Simulation summary

compound	method	remark	Fermi level at 300 K [eV]	acceptor level [eV]
magnesium-doped c-GaN with a doping level of 10^15.8 cm⁻³, grown in 10^−2 bar of hydrogen at 1250 °C (anion share 0.9) and post-annealed at 800 °C	r2SCAN	hydrogen from H2 or its compound with the anion, whichever gives it the lower chemical potential	0.250	0.127